DFT results

TaNb2MoS8 (P-6m2) by LDA (VWN) => density of states within about 0.4 eV of the Fermi energy 0.537 states/eV per atom
tetragonal VNi (P4/nmm) by PET-OMat-S (machine-learned potential) => formation energy from the elements -0.17 eV/atom
NaLaZr2O6 (R3) by PBEsol => volume per atom 13.4 Å^3/atom
tetragonal Ti3Ga (I4/mmm) by LAK => density of states within about 0.2 eV of the Fermi energy 0.792 states/eV per atom, average Fermi velocity 2.834 10⁵ m/s
monoclinic W2S3 (P2_1/m), +1% equibiaxial strain in (001) by r²SCAN => a 6.189 Å, cell parameter along the b axis 3.246 Å, lattice parameter c 8.636 Å, density 9.116 g/cm³, avg. NN distance r_NN 2.399 Å, shortest bond length from W to its first coordination sphere 2.341 Å
tetragonal Ni3Cd (I4/mmm), at the lattice parameters of Ni3Ga by PET-OMat-S (machine-learned potential) => polycrystalline shear modulus in the Voigt-Reuss-Hill approximation 74.65 GPa, polycrystalline Young's modulus (Hill) 205.4 GPa, elastic stiffness constant C11 332.6 GPa, elastic stiffness constant C12 222.0 GPa, elastic stiffness constant C13 262.3 GPa, elastic stiffness constant C33 324.7 GPa
RbK2P (Pm-3m) by TASK => computed energy band gap 0.00 eV
trigonal AuPd2CuSn2 (P3m1), uniaxial [1-100] strain of +1%, laterally clamped by HSE12 => density of states within about 0.2 eV of the Fermi energy 0.233 states/eV per atom, strain energy per atom 1.014 meV per atom, applied uniaxial stress (σ > 0 for tension) 1.813 GPa